Simulation summary

- Y2P4O13(100) surface (C222_1), terminated by a half-occupied layer of O over 2 O: r2SCAN E_surf 0.7 J/m^2
- KNa2BO3 (Pmmn), barium atom occupying a potassium lattice site (Ba_K), in the growth that favours it most: r²SCAN with HSE06 band edges defect formation energy at mid-gap -0.05 eV
- Al2O3 (aluminium oxide) (C2/m), interstitial indium diffusion, θ-phase, triply positive: r2SCAN (remark: The r2SCAN search in the smaller supercell gave a path whose top lies 0.5 eV above this path's highest saddle in that same cell; In r2SCAN a form with the displaced host atom further from the guest, or the host further rearranged, lies up to 0.5 eV below the lowest compact form; The r2SCAN search in 100 sites also met a path whose top is at only about 0.8 eV) migration energy along [0 1 0] 1.06 eV, activation barrier for migration along the (2 0 -1) plane (upper bound) 1.95 eV, migration barrier ΔE_m in all three dimensions (upper limit) 2.00 eV
- Ga2SbSe4 (P4/nnc), hydrogen interstitial (H_i), in the growth that favours it most: r²SCAN+rVV10 with HSE06 band edges defect formation energy at mid-gap 1.51 eV
- (AlxY1−x)2O3 (x = 0.875) (R-3c), randomly substituted solid solution: r2SCAN ΔE_mix 97.4 meV per atom, regular solution parameter Ω 2.226 eV per shared site, crystal density 4.27 g/cc, unit-cell volume increase over the Vegard value 0.0 %
- monoclinic zirconium oxide (P2_1/c), carbon–lanthanum defect pair (C_O–La_Zr): HSE06 (remark: the host may rearrange around C_O–La_Zr(+5); C_O–La_Zr(+5) may not be converged) trap level E_t − E_v (+5/+3) 2.60 eV, trap depth E_c − E_t (+5/+3) 2.60 eV
- Pt2Si (P-62m), (10-10) surface, ending in Pt over Si: r2SCAN E_surf 1.6 J/m^2
- ordered Ba0.75Sr0.25TiO3 (I4mm), one barium and one strontium atom with their lattice sites swapped, charge: 0: r2SCAN E_f (close antisite pair) -0.02 eV
- Lu2Si2O7 (lutetium pyrosilicate) (C2/m), silicon self-interstitial (Si_i): r²SCAN with HSE06 band edges (remark: further charges may be stable) number of unpaired electrons (q = +4) 0.00, number of unpaired electrons (q = +2) 0.00, number of unpaired electrons (q = +1) 1, number of unpaired electrons (q = 0) 0.00, number of unpaired electrons (q = -2) 0.00
- scheelite zirconium germanate, germanium-site vacancy (V_Ge): HSE06 (remark: further charges may be stable) trap level E_t − E_v (-2/-4) 2.46 eV, trap depth E_c − E_t (-2/-4) 3.32 eV
- Ag4SiO4 (silver orthosilicate) (P4_2/n), chlorine atom occupying an oxygen lattice site (Cl_O), in equilibrium with the phases into which the crystal would decompose: r²SCAN with HSE06 band edges (remark: further charges may be stable) ΔE_f(q = +1) with the Fermi energy at the VBM 1.84 eV, ΔE_f(q = 0) with the Fermi energy at the VBM 3.55 eV
- Hf3SiO8 (I-42m), aluminum atom occupying a hafnium lattice site (Al_Hf), site 4d at 0 0.5 0.25: HSE06 (remark: further charges may be stable) trap level E_t − E_v (+1/-1) 0.67 eV, trap depth E_c − E_t (+1/-1) 5.65 eV
- ordered CuIn0.5Al0.5Te2 (I-4), tellurium-site vacancy (V_Te): HSE06 trap level E_t − E_v (0/-2) 1.24 eV, trap depth E_c − E_t (0/-2) 0.31 eV
- BaTe2O6 (Cmcm), barium-site vacancy (V_Ba), in the growth that favours it most: r²SCAN with HSE06 band edges (remark: further charges may be stable) defect formation energy at mid-gap 2.18 eV
- B3 aluminum arsenide, beryllium–beryllium defect pair (Be_Al–Be_Al): r2SCAN complex binding energy for (Be_Al–Be_Al)′′ formed from Be_Al′ + Be_Al′ (energy released on pairing) -0.39 eV
- GaxFe1−xAs (x = 0.938) (F-43m), randomly substituted solid solution: r2SCAN cell volume per atom 23 A^3/atom
- Sc2S3 (scandium sesquisulfide) (Fddd), neutral sulfur-site vacancy (V_S), site 16e at 0.37 0.12 0.12, S-rich: r2SCAN formation energy E_f 3.8 eV
- Mg3N2 (magnesium nitride) (Ia-3): r2SCAN heat of formation -0.9 eV/atom [expt.: formation enthalpy = -461.2 kJ/mol (298 K)]
- Pr-V-Al compound PrV2Al20 (Fd-3m), (100) surface, terminated by 2 Al over 4 Al (out of PrAl4) and 2 Al: r2SCAN workfunction 4.5 eV
- SrIr2P2 (P3221), (10-11) surface, ending in half a plane of SrIr over P, from the bulk band edges: r2SCAN VBM depth below vacuum 3.7 eV
- C10H12CdN4O4 (P-1), (101) surface, ending in H over H (out of CH), CN, C, C2ON2H3 (out of C2O2N2H4) and C, from the bulk band edges: HSE06 electron affinity 2.2 eV
- y-YDS(011) surface, terminated by O over O, from the bulk band edges: HSE06 VBM depth below vacuum 8.9 eV
- GeTe (germanium monotelluride) (R-3m), one germanium and one tellurium atom with their lattice sites swapped, charge: 0: r²SCAN+rVV10 E_f (close antisite pair) 1.58 eV
- BaGeTeO6 (P312), oxygen self-interstitial (O_i): r²SCAN with HSE06 band edges E_ZPL (electron capture, initial charge +1) 3.23 eV, d_FC (electron capture, initial charge state +1) 1.57 eV, mean energy of the phonons coupled to electron capture by a center of charge +1 68 meV, lower bound on the HR factor for electron capture at charge +1 22.9, configuration-coordinate crossing-point barrier for electron capture by the +1 charge state 0.44 eV, emission peak energy for radiative electron capture in charge state +1 1.66 eV
- Sr-Rh-Pt compound SrRhPt (Imma), (101) surface, terminated by a half-occupied layer of Rh over Sr: r2SCAN azimuthally averaged tensile surface stress 2.4 N/m
- Ag3SbSe2S2 (C2), S vacancy, in the growth that favours it most: r²SCAN+rVV10 with HSE06 band edges (remark: further charges may be stable) ΔE_f(q = 0) with the Fermi energy at the VBM 0.65 eV
- Ba-Ag-Au-Zn compound Ba2AgAu3Zn4 (P-4m2), (001) surface, terminated by a half-occupied layer of Ba over Au: r2SCAN workfunction 2.0 eV
- C6H2PO2F5 (P2_1), chlorine atom occupying a fluorine lattice site (Cl_F), site 2a at 0.22 0.74 0.64, in the growth that favours it most: r²SCAN+rVV10 with HSE06 band edges (remark: Its formation energy is below zero at every Fermi level, so either the crystal takes up this defect in bulk, or a competing phase that would limit it isn't listed) defect formation energy at mid-gap -0.15 eV
- barium platinum titanium oxide (Ba4PtTi2O10) (Cmce), (001) surface, terminated by a half-occupied layer of O over TiO2: r2SCAN E_surf 0.8 J/m^2
- beta-silicon nitride, magnesium atom occupying a silicon lattice site (Mg_Si): r²SCAN with HSE06 band edges (remark: further charges may be stable) 300 K emission peak width (FWHM) for capture of a CBM electron by the -1 charge state 0.67 eV
- Na2PbI4 (Cmmm), Pb vacancy, in the growth that favours it most: r²SCAN+rVV10 with HSE06 band edges defect formation energy at mid-gap 1.64 eV
- MgxTb1−xS (x = 0.733) (Fm-3m), randomly substituted solid solution: r2SCAN mean first-shell distance R for Mg–S pairs 2.63 angstrom, mean first-shell distance R for Tb–S pairs 2.75 angstrom